Calculated properties

Crystal & Space group & System & experimental value & Theory & Remark & Result \\
\hline
CsCuTe & No. 194 & - & - & PBEsol & - & volume 32 Å³ per atom \\
InWN$_3$ & No. 11 & - & - & PBEsol & - & bulk modulus 93 GPa \\
orthorhombic nickel germanide & No. 62 & (010) plane strained biaxially by +1.6%, remaining dimensions unchanged & - & mBEEF & - & density of states within about 0.2 eV of the Fermi level 0.323 states/eV per atom \\
L21 TaCo$_2$Al & - & (001) plane strained biaxially by -2.25%, remaining dimensions unchanged & - & M06-SX & - & calculated band gap 0.0 eV \\
RbCdYBr5Cl & P1 & - & - & r2SCAN & - & longest distance from Y to its first shell of neighbours 2.813 Å \\
Nb$_5$In$_3$ & No. 65 & - & - & PBEsol & - & bulk modulus 152 GPa \\
rhombohedral graphite (C) & R-3m & at 3 GPa & C (diamond, Fd-3m) at ambient pressure: highest zone-centre phonon = 1332 cm⁻¹ (single crystal, Raman) & optB88-vdW & doubtful: the k-mesh, or the interpolation on it, may be too coarse; without LO-TO splitting & highest zone-center phonon frequency 1555 cm⁻¹ \\
Cs$_4$Pt$_2$S$_2$TeSe & No. 8 & - & - & PET-OMAD-S (machine-learned potential) & - & formation energy -0.9 eV per atom \\